compound	space group	case	method	energy difference ΔE with respect to the unstrained lattice [meV per atom]	average in-plane stress (tensile positive) [GPa]
CoMnGe	#194	ε_biax = +1% in the (0001) plane	PET-OMat-S (machine-learned potential)	2.694	3.447